Simulation summary

In experiments on LiNbO3 (R3c), the bulk modulus is 112 GPa. With PET-OMAD-S (machine-learned potential), we obtain for ferroelectric LiNbO3 in R3c a bulk modulus of 110 GPa.

With EAM (force field), we obtain for tetragonal AlMo3 in P4/mmm, No. 123 (remark: doubtful: it relaxed to a cell whose proportions differ from the given one's by over 8%) a bulk modulus of 176 GPa.